Computed values

CuSbF6 (space group P3m1) by SevenNet-l3i5 (machine-learned potential) (remark: doubtful: it includes the strain energy of another functional's geometry) => formation energy -2.01 eV atom⁻¹
ScMo2AlIn3 (space group Cmmm, #65), Cmmm order with 25% unlike pairs by hybrid DFT (HSE06) (remark: doubtful: it includes the strain energy of another functional's geometry) => formation energy -0.06 eV atom⁻¹
Sr4Se3 (space group R-3m, #166) by optPBE-vdW => formation energy -1.82 eV atom⁻¹
WMo3S4Te4 (space group P-6m2) by r²SCAN+D3(BJ) => formation energy -0.58 eV atom⁻¹
TaTiNb5Pd (space group Immm) by hybrid DFT (HSE06) (remark: doubtful: it includes the strain energy of another functional's geometry) => formation energy -0.04 eV atom⁻¹
MnFe6Ge6 (space group P6/mmm, #191) by SevenNet-l3i5 (machine-learned potential) => formation energy -0.16 eV atom⁻¹
InGaS2Se (space group Cmc2_1, #36) by r²SCAN+D3(BJ) => formation energy -0.81 eV atom⁻¹
Pb4SnSTe4 (space group I4/mmm, #139) by DFT (LDA) => formation energy -0.39 eV atom⁻¹
Sr2InBiO2Te3 (space group Cm, #8) by r²SCAN+rVV10 (remark: doubtful: it includes the strain energy of another functional's geometry) => formation energy -1.58 eV atom⁻¹
Fe2Co3Ge (space group P-3m1, #164) by BEEF-vdW => formation energy -0.13 eV atom⁻¹
RhCo2CuAl4 (space group R-3m, #166) by OFR2 (remark: doubtful: it includes the strain energy of another functional's geometry) => formation energy -0.58 eV atom⁻¹
Hg4ZnSe5 (space group R-3m) by BEEF-vdW (remark: doubtful: it includes the strain energy of another functional's geometry) => formation energy -0.01 eV atom⁻¹
Zr3Pd3Al2Ga (space group Amm2) by DFT-PBEsol => formation energy -0.79 eV atom⁻¹
Ru3Al2B2 (space group Cmmm, #65) by optB88-vdW => formation energy -0.41 eV atom⁻¹
TiTa2Si2 (space group P4/mbm, #127) by DFT-PBEsol => formation energy -0.74 eV atom⁻¹
Ir3Rh3Pt2Al8 (space group Fmm2, #42), Fmm2 order with 57% unlike pairs by DFT (r2SCAN) => formation energy -1.06 eV atom⁻¹
TiGeO4 (space group I-4) by r²SCAN+D3(BJ)-ATM => formation energy -2.45 eV atom⁻¹
Pb7In3O2 (space group Cmmm, #65) by DFT (r2SCAN) => formation energy -0.26 eV atom⁻¹
K2SrBe2F8 (space group R-3m, #166) by hybrid DFT (HSE06) => formation energy -3.47 eV atom⁻¹
BiAsTe3 (space group R3m, #160) by r²SCAN+rVV10 (remark: doubtful: it includes the strain energy of another functional's geometry) => formation energy -0.10 eV atom⁻¹
tetrataenite (NiFe) by RPA@PBEsol (remark: not the ground state; doubtful: it includes the strain energy of another functional's geometry) => formation energy 0.04 eV atom⁻¹
AuCu2Sn4 (space group C2/m, #12) by r²SCAN+SOC (remark: doubtful: it includes the strain energy of another functional's geometry) => formation energy 0.02 eV atom⁻¹
Ni4Cu3 (space group I4/mmm, #139) by hybrid DFT (HSE06) (remark: doubtful: it includes the strain energy of another functional's geometry) => formation energy 0.06 eV atom⁻¹
HfVSe2Te2 (space group Cm, #8) by MS-PBEl (remark: doubtful: it includes the strain energy of another functional's geometry) => formation energy -0.78 eV atom⁻¹